Computed values

Task: estimate the ωB97M-V/SMD//B3LYP-D4 with no outer waters result for aqueous [Ca(NH2OH)(H2O)7]²⁺ (square antiprismatic, singlet, ligand bound by 1 O on N, protonated at amine N; ligand, in any protonation state: hydroxylamine).
Answer: Wiberg bond order from Ca to the ligand's O on N 0.06, minimum Ca–water Wiberg bond order 0.04 and max Wiberg BO for Ca–aqua bonds 0.06